Calculated properties

1. fluorine-terminated (0001) surface of α-quartz SiO2 (9.7 F atoms per nm²), etch step (*O)2SiF2 + CF4(g) → (*O)SiF3 + *OCF3 (CF4 breaking the Si-O back bond), 1.44 nm² cell: r2SCAN+rVV10 (remark: charges from the smooth valence density) Bader charge on the reacting O in the TS -1.53 e, Bader charge on the reacting Si in the TS 3.29 e, Bader charge on the reacting C in the TS 2.61 e, Bader charge on the reacting F in the TS -0.84 e
2. amorphous HfO2 with 6.7 OH per nm², reaction O-H* + Hf(NMe2)4 → O-Hf(NMe2)3* + HNMe2 (Hf(NMe2)4 = tetrakis(dimethylamido)hafnium) at a full inhibitor layer of ethanethiol (bound by EtSH + OH* → C2H5S* + H2O; 3.3 per nm²), less one molecule per cell,, 1.19 nm² cell: r2SCAN+rVV10 (remark: an unconfirmed saddle; one patch of a glass that a learned potential made) Bader charge on the reacting O atom in the transition state -1.34 e, Bader charge on the reacting H atom in the transition state 0.44 e, Bader charge on the reacting Hf atom in the transition state 2.41 e, Bader charge on the reacting N atom in the transition state -1.17 e
3. amorphous Al2O3 with 7.2 OH per nm², reaction C8H17S* + H* → OctSH at a full inhibitor layer of 1-octanethiol (bound by OctSH + OH* → C8H17S* + H2O; 4.5 per nm²), 1.11 nm² cell: r2SCAN+rVV10 (remark: one patch of a glass that a learned potential made; the saddle may be that of another motion; the slab has a lower form) Bader charge on the reacting O atom in the transition state -1.68 e, Bader charge on the reacting Al atom in the transition state 2.53 e, Bader charge on the reacting H atom in the transition state 0.04 e, Bader charge on the reacting S atom in the transition state -0.21 e